Simulation summary

BAlPSb in R3m, rhombohedral; GGA-PBEsol; a-axis lattice constant: 3.770 Å; length of lattice vector c: 18.83 Å; density: 4.096 g/cc; mean nearest-neighbor separation: 2.148 Å; mean nearest-neighbour distance of P: 1.971 Å
HfZrNi2Sn2 in R3m; GGA-PBE; a-axis lattice constant: 4.336 Å; length of lattice vector c: 21.25 Å; density: 8.993 g/cc; mean nearest-neighbor separation: 2.646 Å; shortest nearest-neighbor distance: 2.637 Å
PbSn₂SSe₂ in P3̄m1, trigonal; GGA-PBEsol; a-axis lattice constant: 4.182 Å; length of lattice vector c: 10.26 Å; density: 6.785 g/cc; mean nearest-neighbor separation: 2.935 Å; shortest nearest-neighbor distance: 2.885 Å
K₂NaGaAs₂ in C2/c, monoclinic, substitutional Ti on the Ga site (Ti_Ga), 1 in 4; r²SCAN; a-axis lattice constant: 9.395 Å; cell parameter along the b axis: 14.93 Å; length of lattice vector c: 6.545 Å; mean dopant-site bond length (CN = 4): 2.562 Å; relative change in mean atomic volume: 0.568 %
TaSnSe4 in P-3m1; PBE+D3(BJ); a-axis lattice constant: 3.643 Å; length of lattice vector c: 12.13 Å
YScInN₃ in I4mm, tetragonal; r²SCAN; a-axis lattice constant: 3.333 Å; length of lattice vector c: 14.06 Å; density: 6.178 g/cc; mean nearest-neighbor separation: 2.275 Å; shortest nearest-neighbor distance: 2.253 Å
In4Se3S in P3m1, Bi substituting for Se (site 2 of 3), 16.7% Bi; PBE+D3(BJ); a-axis lattice constant: 3.963 Å; length of lattice vector c: 16.99 Å; mean dopant-site bond length (CN = 3): 2.995 Å; relative change in mean atomic volume: 1.584 %
Si2GeN4 in P21/m; GGA-PBE; a-axis lattice constant: 7.813 Å; cell parameter along the b axis: 2.994 Å; length of lattice vector c: 7.850 Å; density: 3.846 g/cc; mean nearest-neighbor separation: 1.763 Å; angle between the a and c axes of the conventional cell: 119.7 deg
VNbC₂ in P6̄m2, hexagonal; GGA-PBEsol; a-axis lattice constant: 2.932 Å; length of lattice vector c: 5.490 Å; density: 6.818 g/cc; mean nearest-neighbor separation: 2.151 Å; shortest nearest-neighbor distance: 2.121 Å
Ge in P43212; GGA-PBE; a-axis lattice constant: 6.016 Å; length of lattice vector c: 7.163 Å [measured: a = 5.93, c = 6.98 Å (γ, tP12, metastable, decompressed from β-Ge)]
Hf3Cu4Ge2 in P-62m; LDA; a-axis lattice constant: 6.241 Å; length of lattice vector c: 3.926 Å
Hf4Se3Te5 in P3m1; PBE+D3(BJ); a-axis lattice constant: 3.809 Å; length of lattice vector c: 25.80 Å